First-principles data

Hf4CNS2 in No. 164 by vdW-DF -> D(E) averaged from about 0.4 eV below to about 0.4 eV above E_F 0.320 states/eV per atom
lithium silver fluoride LiAgF3 in No. 161 by PBE+D4 -> D(E) averaged from about 0.2 eV below to about 0.2 eV above E_F 0.559 states/eV per atom
In2SbCl in Pmn21 by TPSS -> calculated energy band gap 0.26 eV
NaNbCl6, sheet, -3% biaxial strain in its plane by PBE -> conduction band minimum below the vacuum level 5.33 eV